Simulation summary

According to PBEsol, TaRu3RhAl3 in Amm2 has an elastic Debye temperature of 482.2 K.

At the PBEsol level, trigonal Nb2WTaC4 in P3m1, trigonal shows a theoretical band gap of 0.00 eV.

At the HSE06 level, rhombohedral ReCaF6 in R-3m, rhombohedral (constrained to the SrReF6 lattice) shows a largest spin moment on one atom of 1.849 μB.

According to r2SCAN, monoclinic Zn2Li2AsP in Cm, monoclinic (under uniaxial strain of +2.4% in the [100] direction) has a theoretical band gap of 1.40 eV.

According to HISS+SOC, trigonal TlBaO6I in P312, trigonal has a theoretical band gap of 4.38 eV.

At the HISS level, tetragonal PdTa in P4/nmm, tetragonal (ε_biax = +1.5% in the (001) plane) shows a theoretical band gap of 0.00 eV.

According to HSE06, orthorhombic ZnSiO3 in Amm2, orthorhombic (remark: without LO-TO splitting) has a highest zone-center phonon of 1011 cm⁻¹.

At the PET-OMat-S (machine-learned potential) level, orthorhombic Cd5Se3Te2 in Immm, orthorhombic (remark: without LO-TO splitting) shows a highest zone-center phonon of 140 cm⁻¹.

According to PBEsol, triclinic HgAuAgSiSeTe3 in P1, triclinic has a volume of 28.7 Å³ per atom.

At the HSE06 level, orthorhombic B5N3PAs in Imm2, orthorhombic (strained +2.25% in shear between [001] and [100]) shows a lowest optical phonon at the zone centre (negative if imaginary) of 184.2 cm⁻¹.

At the PBEsol level, monoclinic Al2In2N3Sb in C2, monoclinic shows a formation energy of -0.28 eV per atom.

According to LDA (VWN), trigonal IrRbS2 in P-3m1, trigonal has an electron effective mass of 0.41 electron masses.